Simulation summary

A slab model of the (001) surface of Nb$_2$Ru (film thickness ~10 Å) was studied in DFT-HSE06, where its work function Φ equals 4.13 eV. LuInO3 [Pnma] was studied in DFT-r2SCAN, where its atomic volume equals 12.6 A^3/atom.